{"formula": "K₄ZnNiSe₄", "sg": "C2/m", "xc": "DFT-PBEsol", "remark": "doubtful: the cell and its end members may not have kept one structure", "excess enthalpy over a mechanical mixture of Immm K₂NiSe₂ and Immm K₂ZnSe₂ [meV/atom]": -0.897}